Computed values

Crystal & Symmetry & Functional & Remark & Surface energy [J/m²] \\
\hline
NaPbBi$_{7}$Si$_{6}$O$_{24}$ (10$\bar{1}$0) & P3, no. 143 & r2SCAN & may be polar & 0.66 \\